DFT results

| compound | space group | system | theory | vacancy-mediated B migration barrier (MLIP) [eV] | 3D percolation barrier for boron vacancy hopping, computed with a machine-learning force field (MLFF) [eV] |
|---|---|---|---|---|---|
| WMo2BC | Cmcm | ion: B, by: vacancy | the learned potential PET-MAD (on structures that it relaxed and DFT didn't) | 3.79 | 4.91 |